Calculated properties

compound & space group & case & functional & remark & result \\
\hline
ordered W0.75Mo0.25 & R-3m & +1% biaxial strain in the (0001) plane ({111} of the parent cubic lattice) & PW91 & doubtful & electronic DOS in a window of about ±0.4 eV centered on the Fermi energy 0.532 states/eV per atom \\
ordered In0.75Ga0.25S & - & two-dimensional structure & DFT-LDA & doubtful: it includes the strain energy of another functional's geometry & ΔE_mix vs. isostructural 2D GaS and 2D InS 15.45 meV atom⁻¹ \\
ordered InTe0.5Se0.5 & R3m & two-dimensional structure, layer number N = 1 & DFT-LDA & doubtful & IP 5.43 eV \\
Al3N2P(110) & Cmc2_1 & 5.0 Å slab & HSE06 hybrid DFT & - & theoretical band gap E_g 2.87 eV \\
Ru-Cu-Al compound Ru2Cu3Al5 & P4/mmm & tin incorporated on the aluminum sublattice (SnAl) (next to 6 Al and 8 Ru), substitution level 1/20 & DFT-LDA & doubtful: it includes the strain energy of another functional's geometry & substitution energy E_sub 1.26 eV \\
MgMn & Pm-3m & Zn substituting for Mn, 1 in 16 & PET-OMat-S (machine-learned potential) & - & substitution energy E_sub -0.75 eV \\
lithium zinc cadmium chloride (Li4ZnCdCl8) & F-43m & - & DFT (PBE) & - & V/N 21.3 Å³/atom \\
GePbSn2(11-20) & P3m1 & 9.2 Å slab & DFT (PBE) & - & surface energy γ 0.30 J/m2 \\
YSc3InN5 & I4mm & (110) surface, 6.9 Å film & PET-OMat-S+D3(BJ) (machine-learned potential) & - & surface energy γ 1.39 J/m2 \\
ordered Sc0.8In0.2N(110) & I4/mmm & 6.8 Å slab & DFT (PBEsol) & - & electron affinity (EA) 2.93 eV \\
AsO4P & Pnma & two-dimensional structure, 2L & PBE+D3(BJ) & - & IP 8.69 eV \\
tantalum tungsten molybdenum sulfide (TaW2MoS8) & P1 & - & r2SCAN+rVV10 & doubtful: it includes the strain energy of another functional's geometry & mixing energy relative to W3MoS8 and Ta3MoS8 in the Cm structure 2.837 meV atom⁻¹ \\